DFT results

[MACE-MPA-0 (machine-learned potential)] C15 Laves phase BaPt2: bulk modulus B = 95 GPa
[PBE+D3(BJ)] trigonal ZrSSe [P-3m1]: Hill-averaged shear modulus GH = 26.31 GPa, Hill-averaged Young's modulus = 63.82 GPa, single-crystal elastic constant C11 = 118.8 GPa, single-crystal elastic constant C12 = 22.41 GPa, single-crystal elastic constant C13 = 9.96 GPa, single-crystal elastic constant C33 = 47.14 GPa
[MACE-MPA-0 (machine-learned potential)] tetragonal Ba2CoMoO6 [P4/mmm]: Hill-averaged shear modulus GH = 54.28 GPa, Hill-averaged Young's modulus = 137.1 GPa, single-crystal elastic constant C11 = 209.0 GPa, single-crystal elastic constant C12 = 94.45 GPa, single-crystal elastic constant C13 = 58.39 GPa, single-crystal elastic constant C33 = 101.3 GPa
[PBE] Ge3N4 [Fd-3m], on the lattice of Si3N4: softest optical mode frequency at q = 0 (negative if unstable) = 162.1 cm^-1, mean electronic dielectric constant ε∞ = 5.731, directionally averaged long-wavelength refractive index = 2.394, linear birefringence (e-ray index minus o-ray index) = 0.000; vs experiment: Ge3N4 (phase not stated): refractive index 2.06 (film)
[PBE] tetragonal MgCd2ZnSe4 [I-4]: Debye temperature ΘD from the average sound velocity = 212.9 K
[RPBE] NiCu2 [Fm-3m]: ΔHf = 0.53 eV atom⁻¹
[Stillinger-Weber (force field)] Zn3HgS2Se2 [Cm]: Hill-averaged shear modulus GH = 31.06 GPa, Hill-averaged Young's modulus = 82.27 GPa, Poisson's ratio (Voigt–Reuss–Hill average) = 0.325, longitudinal sound speed in the polycrystalline material = 4.589 km/s, S-wave velocity of the polycrystalline material = 2.339 km/s, Debye temperature ΘD from the average sound velocity = 275.9 K
[PBEsol] PbZnTe2 [R-3m], at 1 GPa: mean density of states in a window of roughly ±0.2 eV centred on EF = 0.220 states/eV per atom, ⟨vF⟩ = 6.379 10⁵ m/s